Calculated properties

When the metathesis reaction RuF₅ + Al(CH₃)₂Cl → RuClF₄ + Al(CH₃)₂F in the gas phase is calculated with r²SCAN-D4 on a saddle from the learned potential OrbMol-v2 (remark: not checked against measurements; DFT didn't confirm this saddle), the transition-state electronic energy relative to the separated reactants (quartet path, step 2 of 2) is -162.5 kJ/mol.